S substituting for Al at the coincidence interface of NiAl(110) with two sheets of graphene (1 solute per 1.04 nm², 9:20 surface-cell coincidence, twist 30°, graphene strain 0.8% and -1.2%) was studied in RPBE+D4 (remark: not checked against measurements; an idealized interface, with no sites tried inside the graphene), where its energy change on moving the solute from a substitutional site in bulk NiAl to the most stable segregation site equals -1.71 eV.

P substituting for Al at the coincidence interface of NiAl(110) with bcc Ta(110) (Γ = 1/0.70 atoms/nm², 2:3 interface supercell, twisted by 0°, Ta lattice strained 0.1% and 0.1%) was studied in r2SCAN (remark: not checked against measurements; an idealized interface, with no sites tried inside the Ta), where its energy change on moving the solute from a substitutional site in bulk NiAl to the most stable segregation site equals -0.75 eV.

NiAl (CsCl prototype), Σ5 (310)[001] symmetric tilt GB, Co on Al site (Al substitutional site, 1.3 Å off the boundary plane, 1 solute/0.78 nm²) was studied in r2SCAN (remark: not checked against measurements), where its ΔE_seg from a substitutional site in bulk NiAl (negative = attractive) equals -0.36 eV.

Within r2SCAN, substitutional Ni on Al sites at the NiAl(110)/TaN(0001) interface (WC-type TaN, Ta-terminated) (substituting on the most open Al site, one antisite atom per 1.51 nm², matched at 13:20 surface cells, rotated by 16.1°, TaN strained by 1.5% and -0.6%) (remark: not checked against measurements; an idealized interface, with no sites tried inside the TaN) is found to have a ΔE_seg from a substitutional site in bulk NiAl (negative = attractive) of -0.35 eV.

S substituting for Al at the metastable form of the coincidence interface of NiAl(110) with N-terminated wurtzite AlN(000-1) (one solute atom per 0.93 nm², matched at 8:11 surface cells, rotated by 12.4°, AlN strained by 3.7% and -2.7%) was studied in RPBE (remark: not checked against measurements; an idealized interface, with no sites tried inside the AlN; the clean interface may be only metastable), where its energy change on moving the solute from a substitutional site in bulk NiAl to the most stable segregation site equals -1.78 eV.

Within PBEsol, P-for-Ni substitution at the CSL interface of NiAl(110) and 3C-SiC(111) (Si-terminated) (solute coverage 1 atom per 1.16 nm², 10:14 coincidence cell, 10.9° rotation, SiC strained 1.4% and -0.6%) (remark: not checked against measurements; an idealized interface, with no sites tried inside the SiC) is found to have an energy change on moving the solute from a substitutional site in bulk NiAl to the most stable segregation site of -1.23 eV.

Ni-site Mn at the coincidence interface of NiAl(110) on O-terminated α-quartz SiO2(0001) (substituting for Ni 1.3 Å from the interface plane, one solute atom per 1.74 nm², matched at 15:8 surface cells, rotated by 30°, SiO2 strained by 2.9% and 0.8%) was studied in r2SCAN (remark: not checked against measurements; an idealized interface, with no sites tried inside the SiO2; the partner has distorted), where its ΔE_seg from a substitutional site in bulk NiAl (negative = attractive) equals -1.26 eV.